First-principles data

## SiO2 (amorphous, surface OH: 4.1 nm⁻²), band of the Si-O stretch of O bonded to Mo and Si (mixed with the antisymmetric Mo-O stretch of O bonded to Mo and Si; one mode per cell) at the reacting site after the step O-H* + O-MoOCl3* → (O)2MoOCl2* + HCl (earlier: MoOCl4 binds at O-H and loses Cl as HCl), 1.5 nm² cell
r2SCAN+rVV10 results
remark: one small patch, and a learned potential made the glass; the product may have lower forms
mean length of the bonds involved in the stretch: 1.636 Å
Cartesian spring constant between the bonded atoms along the internuclear axis: 20.4 eV/Å²
fraction of the band's vibrational character from the assigned motion: 50 %